NaH (space group Fm-3m) by PBE -> theoretical band gap 3.8 eV